(11$\bar{2}$0) face of 4H-SiC terminated by hydrogen, neutral P atom on C's site, simulation cell of area 1.07 nm²
functional: r2SCAN+rVV10
remark: its k-points omit Γ, so the gap may be too wide
slab HOMO w.r.t. the vacuum level, P in the top atomic plane: -3.81 eV
E$_{LUMO}$ − E$_{vac}$ of the slab with P in the topmost atomic layer: -2.65 eV
E$_{HOMO}$ (vs. vacuum), P in the first subsurface atomic layer: -3.53 eV
slab LUMO energy with P in the second atomic layer, vacuum-referenced: -2.41 eV

BPSG (Si$_{28}$B$_{6}$P$_{4}$O$_{75}$ model, Si:B:P = 14:3:2), reaction P-O + H2S → P-SH + H-O of one molecule with one P-O bond, at one 1.56 Å bond picked as typical, with the attacked P bonded to 4 O, and the leaving O to 1 P and 1 Si at an angle of 134° to the bond, before the molecule comes
functional: r2SCAN+rVV10
remark: the glass is a bond-switching model
Bader charge on P at the site of attack: 3.76 e
q$_{Bader}$(leaving O): -1.60 e

Al1 As4 In3 (space group P$\bar{4}$3m), Re$_{Al}$, alloy with an ordered atomic arrangement
functional: r2SCAN+rVV10 with HSE06 band edges
remark: a charge may not be stable
highest stable charge state: 2 e

beta-gallia (space group C2/m), S$_{O}$–Ga$_{i}$, charge +3, on the Ga site with 4 O at 1.84 to 1.87 Å and the O site with 3 Ga at 1.84 to 1.94 Å, atom: S with 4 Ga at 2.22 to 2.59 Å and 4 O at 2.85 to 2.87 Å, part of the defect
functional: r2SCAN
QTAIM atomic charge of S in the ground state: -0.97 e

Mg1 Se2 Zn1 (space group P$\bar{4}$m2), Gd$_{Mg}$, alloy with an ordered atomic arrangement
functional: r2SCAN+rVV10 with HSE06 band edges + a hydrogenic model with r2SCAN's band mass
remark: the host's gap may be too narrow; this method missed its lab check; 4f levels left out
ε(0/+) − E$_{v}$: 2.90 eV
E$_{c}$ − ε(0/+): 0.04 eV

ZnF adsorbed on Pt(111)
functional: rev-vdW-DF2
closest Zn(ads)–Pt(surf) contact: 2.59 Å
Zn–F bond length in the adsorbate: 1.76 Å

SiF$_{3}$CH$_{3}$* → CH$_{3}$* + SiF$_{3}$* step on the Si-terminated ZrSi$_{2}$(021) slab (bulk axes ordered c < a < b)
functional: harmonic transition-state theory on RPBE//rev-vdW-DF2
log10 of the reverse rate coefficient in s⁻¹ per surface site at 300 °C, for unit coverages of the reacting species: -7.6
log10 of the fraction of gas-phase collisions with the surface that lead to reaction at 300 °C: -21.3

amorphous In-Zn-O with In:Zn = 1:1, O atom (bonded to 3 In and 1 Zn; 2.47 Å from the defect) at an O vacancy holding one H (charge -1; as H on metal; the missing O was bonded to 1 In and 2 Zn; nearest metals Zn at 1.7 Å, In at 1.9 Å, Zn at 2.0 Å, Zn at 3.1 Å and Zn at 3.4 Å)
functional: HSE06 on r2SCAN geometries
remark: such values missed their lab check; a learned potential made the glass; it may ionize in a larger cell; metals trap two of the electrons, and in HSE06 such forms are almost never as stable as charge +1
¹⁷O C_Q: -4.04 MHz

zircon-type hafnium orthosilicate, Fe$_{Hf}$, M$_{tot}$ = 6 μ_B at q = 0, M$_{tot}$ = 5 μ_B at q = -1
functional: r2SCAN
remark: the spin is unsure; from an extrapolated curve; such values missed their lab check
relaxation energy in charge state 0, from the equilibrium geometry of charge state -1: 0.34 eV
S (q = 0, from the q = -1 geometry): 4.4

amorphous In-Zn-O with In:Zn = 1:2, O atom (neighbours Zn at 1.98 Å (which has 4 O), Zn at 2.00 Å (5 O), In at 2.21 Å (6 O), In at 2.36 Å (6 O)), defect-free quenched configuration #7, spectral broadening 1 eV, measured ZnO peak used as the energy calibration standard
functional: r2SCAN with half a core hole
remark: not checked against measurements; a learned potential made the glass
O K-edge absorption cross section at the 1st of 3 peaks: 0.85 Mb
O K-edge XANES peak height (absolute cross section, 2nd of 3 peaks): 1.31 Mb
absolute height of the 3rd of 3 oxygen K-edge absorption peaks: 0.42 Mb

diffusion of N on interstitial sites along the (101) twin boundary in NiSi of MnP type
functional: PBEsol
remark: not checked against measurements; some host atoms leave their sites in the lowest form
ΔE$_{seg}$ (reference: same defect in bulk NiSi, negative = segregation favored): -1.54 eV

4H-carborundum, Mg$_{Si}$–Mg$_{Si}$, h and k Si sites, moment 2 μB for q = 0 and 3 μB for q = -1, metastable structure for q = 0
functional: DD-r2SCAN
remark: may be a broken-symmetry spin state; the spin is unsure; from an extrapolated curve; such barriers missed their lab check, and real ones can be far lower
hole capture barrier E$_{b}$ (classical, CCD, initial charge state q = -1): 0.21 eV

zinc blende indium(III) phosphide, S$_{P}$–v$_{In}$, charge 0, spin 1, about Cs symmetry, nucleus: In with 4 P at 2.54 to 2.57 Å, 2.56 Å from the atom with the most spin, mean of 2 alike
functional: PBEsol on HSE06 geometries
remark: the ground state is unsure; the isotropic part lacks core polarization
¹¹⁵In isotropic hyperfine constant: -38.8 MHz
axial hyperfine parameter b for indium-115 (with A∥ = a + 2b): -0.96 MHz

initially clean Ru(10$\bar{1}$0) after adsorption of 2.2 S atoms per nm², cell area 0.92 nm²
functional: r2SCAN+rVV10
remark: r2SCAN+rVV10's magnetism here may be an artefact
average Bader charge, before surface modification, on surface Ru atoms that receive 1 added S: -0.04 e
Q$_{Bader}$ (mean, after modification) of surface Ru bonded to 1 added S: 0.09 e
starting mean length of the surviving Ru–Ru back bonds at surface Ru to which 1 added S will be bonded: 2.635 Å
mean Ru–Ru back-bond length after modification, intact back bonds of surface Ru bonded to 1 added S: 2.652 Å

thermal ALD of TiN on N/Ti-terminated TiN(100) from TiCpCl3, then (CH3)2NNH2, doses: 10 Pa for 2 s then 100 Pa for 10 s, with 5 s purges
functional: a mean-field microkinetic model on optB88-vdW//rev-vdW-DF2 (worse than guessing on published processes)
remark: this model missed its lab check; the model lacks some of a nitride's states, so a lack of growth may be false; the model has no sink for the precursor's carbon, so any that stays limits growth; no growth of TiN; that may be false, as this functional puts deposition too far uphill
net N gain per ALD cycle at a substrate temperature of 100 °C: 0.00 atoms/nm²
net Ti gain per ALD cycle at a substrate temperature of 100 °C: 0.00 atoms/nm²
net N gain per ALD cycle at a substrate temperature of 200 °C: 0.00 atoms/nm²
net Ti gain per ALD cycle at a substrate temperature of 200 °C: 0.00 atoms/nm²
net N gain per ALD cycle at a substrate temperature of 300 °C: 0.00 atoms/nm²
net Ti gain per ALD cycle at a substrate temperature of 300 °C: 0.00 atoms/nm²

amorphous Ta2O5 with 4.7 OH per nm², O atom (bonded to H and C; donating an H bond to O) of intact adsorbed acetic acid, coverage 0.79 per nm²
functional: HSE06 ΔSCF on r2SCAN+rVV10 geometries
remark: not checked against measurements; one small patch, and a learned potential made the glass; the surface is metastable, as it has a lower form; at best metastable, as a reacted form is lower
O 1s binding energy shift relative to O bonded to H and C in gas-phase AcOH: -1.44 eV

zinc blende ZnSe (space group F$\bar{4}$3m), P$_{Se}$, ground-state configuration in each charge state
functional: HSE06
remark: a charge isn't stable at this strain; not checked against measurements
ΔE^f (q = 0, hydrostatic, ΔV/V$_{0}$ = +1.5%): 19 meV
strain-induced change in formation energy of the defect in charge state 0, most favourable orientation, (001) biaxial strain of +2%: -31 meV
formation energy at +1% strain under [110] uniaxial stress relative to the unstrained crystal, charge state 0, energetically most favourable orientation: -7 meV

O vacancy with added 2 F near the interface of Al$_{2}$O$_{3}$ on 4H-SiC(0001), a-Al$_{2}$O$_{3}$, 0.8 Å from interface 1 with the Si-terminated (0001) face of 4H-SiC
functional: HSE06
remark: one site in one model; includes a wider rearrangement of the stack; not checked against measurements
reaction energy ΔE for passivation with F$_{2}$ molecules as the atom reservoir (ΔE < 0 if exothermic, E$_{F}$ at midgap in 4H-SiC): -9.19 eV
passivation reaction energy (negative if exothermic) from 2 HF, releasing H2 (Fermi level at mid-gap of 4H-SiC): -3.38 eV

single N atom inserted into amorphous Al$_{60}$Ti$_{40}$, in one cell, at the highest saddle of the easiest endless path, with nearby atoms Al 1.86, Al 1.92, Ti 1.97, Ti 2.00, Ti 2.49 Å away, without zero-point energy
functional: r2SCAN
remark: not checked against measurements; for H in metallic glasses such barriers are mostly above the measured ones; a learned potential made the glass
energy barrier to permeation per permeating atom measured from gas-phase N$_{2}$: -0.91 eV
activation energy for diffusion: 2.16 eV

hafnium zirconate (HfZrO$_{4}$) (space group Pc), Al$_{Hf}$–Al$_{Hf}$, polar orthorhombic phase, Hf and Zr in alternate (001) planes, charge -1, spin 1/2, about C1 symmetry, nucleus: Zr with 7 O at 2.03 to 2.33 Å, 2.22 Å from the atom with the most spin
functional: DD-PBE0 on HSE06 geometries
remark: this charge is never the stable one
⁹¹Zr nuclear quadrupole coupling constant (NQCC): -34.5 MHz
Voronoi atomic spin population ρ: -0.007 electrons

2H-MoTe$_{2}$ (P63/mmc) with a substitutional As_Te density of 4.1×10²⁰ cm⁻³ (1.56% of the Te sublattice), neutral dopants periodically arranged in the layered bulk, cell fixed to the undoped r2SCAN+rVV10 one, spin-orbit interaction omitted
functional: r2SCAN on r2SCAN+rVV10 geometries
remark: not checked against measurements
number of delocalised holes introduced per dopant: 1

polar Pca2_1 Hf$_{0.5}$Zr$_{0.5}$O$_{2}$(001) slab between the Ti faces of two TiN(111) electrodes shorted together, 8 cation planes thick, ordered alloy, rock-salt TiN strained to fit the film, abrupt single-domain model, polarization counted from cubic fluorite, polarized from bottom to top, with one added H atom in the bottom electrode, one per 79 Å², neutral cell, planes counted from the interface that the polarization points away from
functional: r2SCAN+rVV10
remark: not checked against measurements; the film became distorted at an interface
cation ⟨q$_{Bader}$⟩ in cation layer 1: 2.18 e
cation ⟨q$_{Bader}$⟩ in cation layer 2: 2.67 e
cation ⟨q$_{Bader}$⟩ in cation layer 3: 2.67 e
cation ⟨q$_{Bader}$⟩ in cation layer 4: 2.67 e
cation ⟨q$_{Bader}$⟩ in cation layer 5: 2.67 e
cation ⟨q$_{Bader}$⟩ in cation layer 6: 2.63 e

amorphous oxide with a metal composition of In:Ga:Zn = 1:4:1, O atom (bonded to 2 Ga and 2 Zn; 3.67 Å from the defect) at an O vacancy (charge 0; the missing O was bonded to 3 Ga and 1 Zn; nearest metals Ga at 1.4 Å, Ga at 1.8 Å, Ga at 2.4 Å, Zn at 2.5 Å and Ga at 3.7 Å)
functional: r2SCAN
remark: such values missed their lab check; a learned potential made the glass
¹⁷O C_Q: -2.25 MHz
asymmetry parameter η of the electric field gradient tensor: 0.34

LaLuO$_{3}$ crystallized in a perovskite lattice, epitaxial (110) film, in-plane biaxial strain of +2%, orthorhombic Pnma
functional: r2SCAN+rVV10
remark: not checked against measurements
effective number of nearest neighbors around Lu: 6
largest Lu displacement magnitude u$_{max}$ from ideal positions: 0.00 Å
largest O displacement magnitude u$_{max}$ from ideal positions: 0.72 Å